First-principles data

Formula; Case; Functional; Remark; Result
gaseous SnCl4(NCMe); name: (acetonitrile)tetrachlorotin; G0W0@ωB97X-D3(BJ)//ωB97X-D3(BJ); not checked against measurements; "binding energy of occupied level 2 (counted from the highest, with levels of like energy grouped) 11.6 eV; binding energy of occupied level 3 (counted from the highest, with levels of like energy grouped) 12.0 eV; binding energy of occupied level 4 (counted from the highest, with levels of like energy grouped) 12.5 eV; binding energy of occupied level 5 (counted from the highest, with levels of like energy grouped) 13.6 eV; binding energy of occupied level 6 (counted from the highest, with levels of like energy grouped) 13.9 eV; binding energy of occupied level 7 (counted from the highest, with levels of like energy grouped) 15.4 eV"
gaseous ZnMe(OiPr); name: isopropoxo(methyl)zinc; G0W0@ωB97X-D3(BJ)//ωB97X-D3(BJ); not checked against measurements; "binding energy of occupied level 2 (counted from the highest, with levels of like energy grouped) 9.8 eV; binding energy of occupied level 3 (counted from the highest, with levels of like energy grouped) 11.0 eV; binding energy of occupied level 4 (counted from the highest, with levels of like energy grouped) 12.6 eV; binding energy of occupied level 5 (counted from the highest, with levels of like energy grouped) 13.3 eV; binding energy of occupied level 6 (counted from the highest, with levels of like energy grouped) 13.8 eV; binding energy of occupied level 7 (counted from the highest, with levels of like energy grouped) 13.8 eV"
gaseous Sn(SiH3)2; name: bis(silyl)tin; G0W0@ωB97X-D3(BJ)//ωB97X-D3(BJ); not checked against measurements; "binding energy of occupied level 2 (counted from the highest, with levels of like energy grouped) 9.1 eV; binding energy of occupied level 3 (counted from the highest, with levels of like energy grouped) 12.2 eV; binding energy of occupied level 4 (counted from the highest, with levels of like energy grouped) 12.6 eV; binding energy of occupied level 5 (counted from the highest, with levels of like energy grouped) 14.3 eV; binding energy of occupied level 6 (counted from the highest, with levels of like energy grouped) 17.3 eV; binding energy of occupied level 7 (counted from the highest, with levels of like energy grouped) 18.1 eV"
gaseous InCl3(NMe3); name: trichloro(trimethylamine)indium; G0W0@ωB97X-D3(BJ)//ωB97X-D3(BJ); not checked against measurements; "binding energy of occupied level 2 (counted from the highest, with levels of like energy grouped) 11.2 eV; binding energy of occupied level 3 (counted from the highest, with levels of like energy grouped) 11.3 eV; binding energy of occupied level 4 (counted from the highest, with levels of like energy grouped) 12.0 eV; binding energy of occupied level 5 (counted from the highest, with levels of like energy grouped) 12.3 eV; binding energy of occupied level 6 (counted from the highest, with levels of like energy grouped) 14.4 eV; binding energy of occupied level 7 (counted from the highest, with levels of like energy grouped) 14.5 eV"
gaseous SbEtCl2; name: dichloro(ethyl)antimony; G0W0@ωB97X-D3(BJ)//ωB97X-D3(BJ); not checked against measurements; "binding energy of occupied level 2 (counted from the highest, with levels of like energy grouped) 11.4 eV; binding energy of occupied level 3 (counted from the highest, with levels of like energy grouped) 11.6 eV; binding energy of occupied level 4 (counted from the highest, with levels of like energy grouped) 12.2 eV; binding energy of occupied level 5 (counted from the highest, with levels of like energy grouped) 12.6 eV; binding energy of occupied level 6 (counted from the highest, with levels of like energy grouped) 13.0 eV; binding energy of occupied level 7 (counted from the highest, with levels of like energy grouped) 13.5 eV"
gaseous TeH(tBu); name: (tert-butyl)hydridotellurium; G0W0@ωB97X-D3(BJ)//ωB97X-D3(BJ); not checked against measurements; "binding energy of occupied level 2 (counted from the highest, with levels of like energy grouped) 9.9 eV; binding energy of occupied level 3 (counted from the highest, with levels of like energy grouped) 11.7 eV; binding energy of occupied level 4 (counted from the highest, with levels of like energy grouped) 12.2 eV; binding energy of occupied level 5 (counted from the highest, with levels of like energy grouped) 13.4 eV; binding energy of occupied level 6 (counted from the highest, with levels of like energy grouped) 14.0 eV; binding energy of occupied level 7 (counted from the highest, with levels of like energy grouped) 15.4 eV"
gaseous AlBr3(NHMe2); name: tribromo(dimethylamine)aluminium; G0W0@ωB97X-D3(BJ)//ωB97X-D3(BJ); not checked against measurements; "binding energy of occupied level 2 (counted from the highest, with levels of like energy grouped) 10.4 eV; binding energy of occupied level 3 (counted from the highest, with levels of like energy grouped) 10.8 eV; binding energy of occupied level 4 (counted from the highest, with levels of like energy grouped) 10.9 eV; binding energy of occupied level 5 (counted from the highest, with levels of like energy grouped) 12.0 eV; binding energy of occupied level 6 (counted from the highest, with levels of like energy grouped) 12.6 eV; binding energy of occupied level 7 (counted from the highest, with levels of like energy grouped) 14.4 eV"
gaseous SnCl4(OMe2); name: tetrachloro(dimethyl ether)tin; G0W0@ωB97X-D3(BJ)//ωB97X-D3(BJ); not checked against measurements; "binding energy of occupied level 2 (counted from the highest, with levels of like energy grouped) 11.6 eV; binding energy of occupied level 3 (counted from the highest, with levels of like energy grouped) 11.8 eV; binding energy of occupied level 4 (counted from the highest, with levels of like energy grouped) 12.1 eV; binding energy of occupied level 5 (counted from the highest, with levels of like energy grouped) 12.3 eV; binding energy of occupied level 6 (counted from the highest, with levels of like energy grouped) 12.8 eV; binding energy of occupied level 7 (counted from the highest, with levels of like energy grouped) 13.9 eV"
gaseous InH3(OMe2); name: (dimethyl ether)trihydridoindium; G0W0@ωB97X-D3(BJ)//ωB97X-D3(BJ); not checked against measurements; "binding energy of occupied level 2 (counted from the highest, with levels of like energy grouped) 11.5 eV; binding energy of occupied level 3 (counted from the highest, with levels of like energy grouped) 12.9 eV; binding energy of occupied level 4 (counted from the highest, with levels of like energy grouped) 14.1 eV; binding energy of occupied level 5 (counted from the highest, with levels of like energy grouped) 14.6 eV; binding energy of occupied level 6 (counted from the highest, with levels of like energy grouped) 15.2 eV; binding energy of occupied level 7 (counted from the highest, with levels of like energy grouped) 17.3 eV"
gaseous SnMe(vinyl); name: methyl(vinyl)tin; G0W0@ωB97X-D3(BJ)//ωB97X-D3(BJ); not checked against measurements; "binding energy of occupied level 2 (counted from the highest, with levels of like energy grouped) 9.9 eV; binding energy of occupied level 3 (counted from the highest, with levels of like energy grouped) 10.2 eV; binding energy of occupied level 4 (counted from the highest, with levels of like energy grouped) 13.4 eV; binding energy of occupied level 5 (counted from the highest, with levels of like energy grouped) 13.8 eV; binding energy of occupied level 6 (counted from the highest, with levels of like energy grouped) 14.6 eV; binding energy of occupied level 7 (counted from the highest, with levels of like energy grouped) 15.8 eV"
gaseous AlO(OH); name: hydroxooxoaluminium; G0W0@ωB97X-D3(BJ)//ωB97X-D3(BJ); not checked against measurements; "binding energy of occupied level 2 (counted from the highest, with levels of like energy grouped) 11.2 eV; binding energy of occupied level 3 (counted from the highest, with levels of like energy grouped) 13.9 eV; binding energy of occupied level 4 (counted from the highest, with levels of like energy grouped) 14.4 eV; binding energy of occupied level 5 (counted from the highest, with levels of like energy grouped) 19.3 eV; binding energy of occupied level 6 (counted from the highest, with levels of like energy grouped) 26.5 eV; binding energy of occupied level 7 (counted from the highest, with levels of like energy grouped) 32.3 eV"
gaseous AlH2(NEt2); name: (diethylamido)dihydridoaluminium; G0W0@ωB97X-D3(BJ)//ωB97X-D3(BJ); not checked against measurements; "binding energy of occupied level 2 (counted from the highest, with levels of like energy grouped) 11.1 eV; binding energy of occupied level 3 (counted from the highest, with levels of like energy grouped) 11.3 eV; binding energy of occupied level 4 (counted from the highest, with levels of like energy grouped) 12.4 eV; binding energy of occupied level 5 (counted from the highest, with levels of like energy grouped) 12.6 eV; binding energy of occupied level 6 (counted from the highest, with levels of like energy grouped) 13.2 eV; binding energy of occupied level 7 (counted from the highest, with levels of like energy grouped) 13.9 eV"
gaseous ZnMe(OSiMe3); name: methyl(trimethylsiloxo)zinc; G0W0@ωB97X-D3(BJ)//ωB97X-D3(BJ); not checked against measurements; "binding energy of occupied level 2 (counted from the highest, with levels of like energy grouped) 11.0 eV; binding energy of occupied level 3 (counted from the highest, with levels of like energy grouped) 11.7 eV; binding energy of occupied level 4 (counted from the highest, with levels of like energy grouped) 12.7 eV; binding energy of occupied level 5 (counted from the highest, with levels of like energy grouped) 13.3 eV; binding energy of occupied level 6 (counted from the highest, with levels of like energy grouped) 13.7 eV; binding energy of occupied level 7 (counted from the highest, with levels of like energy grouped) 14.0 eV"
gaseous SnMe(NH2)3; name: triamido(methyl)tin; G0W0@ωB97X-D3(BJ)//ωB97X-D3(BJ); not checked against measurements; "binding energy of occupied level 2 (counted from the highest, with levels of like energy grouped) 9.5 eV; binding energy of occupied level 3 (counted from the highest, with levels of like energy grouped) 10.3 eV; binding energy of occupied level 4 (counted from the highest, with levels of like energy grouped) 11.3 eV; binding energy of occupied level 5 (counted from the highest, with levels of like energy grouped) 12.4 eV; binding energy of occupied level 6 (counted from the highest, with levels of like energy grouped) 13.0 eV; binding energy of occupied level 7 (counted from the highest, with levels of like energy grouped) 14.4 eV"
gaseous AlMe2(OiPr); name: isopropoxodimethylaluminium (DMAI); G0W0@ωB97X-D3(BJ)//ωB97X-D3(BJ); not checked against measurements; "binding energy of occupied level 2 (counted from the highest, with levels of like energy grouped) 10.3 eV; binding energy of occupied level 3 (counted from the highest, with levels of like energy grouped) 10.7 eV; binding energy of occupied level 4 (counted from the highest, with levels of like energy grouped) 12.1 eV; binding energy of occupied level 5 (counted from the highest, with levels of like energy grouped) 12.7 eV; binding energy of occupied level 6 (counted from the highest, with levels of like energy grouped) 13.0 eV; binding energy of occupied level 7 (counted from the highest, with levels of like energy grouped) 13.7 eV"
gaseous InH2(OMe); name: dihydrido(methoxo)indium; G0W0@ωB97X-D3(BJ)//ωB97X-D3(BJ); not checked against measurements; "binding energy of occupied level 2 (counted from the highest, with levels of like energy grouped) 10.1 eV; binding energy of occupied level 3 (counted from the highest, with levels of like energy grouped) 11.2 eV; binding energy of occupied level 4 (counted from the highest, with levels of like energy grouped) 13.2 eV; binding energy of occupied level 5 (counted from the highest, with levels of like energy grouped) 14.6 eV; binding energy of occupied level 6 (counted from the highest, with levels of like energy grouped) 14.9 eV; binding energy of occupied level 7 (counted from the highest, with levels of like energy grouped) 15.7 eV"
gaseous In(allyl)Me2; name: (allyl)dimethylindium; G0W0@ωB97X-D3(BJ)//ωB97X-D3(BJ); not checked against measurements; "binding energy of occupied level 2 (counted from the highest, with levels of like energy grouped) 9.4 eV; binding energy of occupied level 3 (counted from the highest, with levels of like energy grouped) 10.6 eV; binding energy of occupied level 4 (counted from the highest, with levels of like energy grouped) 12.4 eV; binding energy of occupied level 5 (counted from the highest, with levels of like energy grouped) 13.0 eV; binding energy of occupied level 6 (counted from the highest, with levels of like energy grouped) 13.6 eV; binding energy of occupied level 7 (counted from the highest, with levels of like energy grouped) 14.5 eV"
gaseous SnCl2(OH2); name: aquadichlorotin; G0W0@ωB97X-D3(BJ)//ωB97X-D3(BJ); not checked against measurements; "binding energy of occupied level 2 (counted from the highest, with levels of like energy grouped) 11.0 eV; binding energy of occupied level 3 (counted from the highest, with levels of like energy grouped) 11.4 eV; binding energy of occupied level 4 (counted from the highest, with levels of like energy grouped) 11.6 eV; binding energy of occupied level 5 (counted from the highest, with levels of like energy grouped) 11.9 eV; binding energy of occupied level 6 (counted from the highest, with levels of like energy grouped) 12.5 eV; binding energy of occupied level 7 (counted from the highest, with levels of like energy grouped) 14.0 eV"
gaseous SbF5; name: antimony pentafluoride; G0W0@ωB97X-D3(BJ)//ωB97X-D3(BJ); not checked against measurements; "binding energy of occupied level 2 (counted from the highest, with levels of like energy grouped) 16.3 eV; binding energy of occupied level 3 (counted from the highest, with levels of like energy grouped) 16.8 eV; binding energy of occupied level 4 (counted from the highest, with levels of like energy grouped) 17.4 eV; binding energy of occupied level 5 (counted from the highest, with levels of like energy grouped) 18.8 eV; binding energy of occupied level 6 (counted from the highest, with levels of like energy grouped) 22.1 eV; binding energy of occupied level 7 (counted from the highest, with levels of like energy grouped) 37.4 eV"
gaseous SnH3(NiPr2); name: (diisopropylamido)trihydridotin; G0W0@ωB97X-D3(BJ)//ωB97X-D3(BJ); not checked against measurements; "binding energy of occupied level 2 (counted from the highest, with levels of like energy grouped) 10.9 eV; binding energy of occupied level 3 (counted from the highest, with levels of like energy grouped) 11.3 eV; binding energy of occupied level 4 (counted from the highest, with levels of like energy grouped) 11.6 eV; binding energy of occupied level 5 (counted from the highest, with levels of like energy grouped) 11.8 eV; binding energy of occupied level 6 (counted from the highest, with levels of like energy grouped) 12.0 eV; binding energy of occupied level 7 (counted from the highest, with levels of like energy grouped) 12.6 eV"
gaseous ZnMe(OH); name: hydroxo(methyl)zinc; G0W0@ωB97X-D3(BJ)//ωB97X-D3(BJ); not checked against measurements; "binding energy of occupied level 2 (counted from the highest, with levels of like energy grouped) 10.8 eV; binding energy of occupied level 3 (counted from the highest, with levels of like energy grouped) 11.8 eV; binding energy of occupied level 4 (counted from the highest, with levels of like energy grouped) 14.0 eV; binding energy of occupied level 5 (counted from the highest, with levels of like energy grouped) 14.0 eV; binding energy of occupied level 6 (counted from the highest, with levels of like energy grouped) 14.9 eV; binding energy of occupied level 7 (counted from the highest, with levels of like energy grouped) 17.2 eV"
gaseous GaMe3(C2H4); name: (ethylene)trimethylgallium; G0W0@ωB97X-D3(BJ)//ωB97X-D3(BJ); not checked against measurements; "binding energy of occupied level 2 (counted from the highest, with levels of like energy grouped) 10.8 eV; binding energy of occupied level 3 (counted from the highest, with levels of like energy grouped) 13.3 eV; binding energy of occupied level 4 (counted from the highest, with levels of like energy grouped) 13.7 eV; binding energy of occupied level 5 (counted from the highest, with levels of like energy grouped) 15.5 eV; binding energy of occupied level 6 (counted from the highest, with levels of like energy grouped) 16.9 eV; binding energy of occupied level 7 (counted from the highest, with levels of like energy grouped) 20.1 eV"
gaseous Sb(SiMe3)3; name: tris(trimethylsilyl)antimony; G0W0@ωB97X-D3(BJ)//ωB97X-D3(BJ); not checked against measurements; "binding energy of occupied level 2 (counted from the highest, with levels of like energy grouped) 8.8 eV; binding energy of occupied level 3 (counted from the highest, with levels of like energy grouped) 10.8 eV; binding energy of occupied level 4 (counted from the highest, with levels of like energy grouped) 11.0 eV; binding energy of occupied level 5 (counted from the highest, with levels of like energy grouped) 13.5 eV; binding energy of occupied level 6 (counted from the highest, with levels of like energy grouped) 13.7 eV; binding energy of occupied level 7 (counted from the highest, with levels of like energy grouped) 14.1 eV"
gaseous GaBr; name: gallium monobromide; G0W0@ωB97X-D3(BJ)//ωB97X-D3(BJ); not checked against measurements; "binding energy of occupied level 2 (counted from the highest, with levels of like energy grouped) 10.5 eV; binding energy of occupied level 3 (counted from the highest, with levels of like energy grouped) 13.7 eV; binding energy of occupied level 4 (counted from the highest, with levels of like energy grouped) 23.2 eV; binding energy of occupied level 5 (counted from the highest, with levels of like energy grouped) 26.8 eV; binding energy of occupied level 6 (counted from the highest, with levels of like energy grouped) 27.1 eV"
gaseous In(hfac); name: (hexafluoroacetylacetonato)indium; G0W0@ωB97X-D3(BJ)//ωB97X-D3(BJ); not checked against measurements; "binding energy of occupied level 2 (counted from the highest, with levels of like energy grouped) 9.8 eV; binding energy of occupied level 3 (counted from the highest, with levels of like energy grouped) 10.8 eV; binding energy of occupied level 4 (counted from the highest, with levels of like energy grouped) 12.4 eV; binding energy of occupied level 5 (counted from the highest, with levels of like energy grouped) 13.8 eV; binding energy of occupied level 6 (counted from the highest, with levels of like energy grouped) 14.8 eV; binding energy of occupied level 7 (counted from the highest, with levels of like energy grouped) 15.1 eV"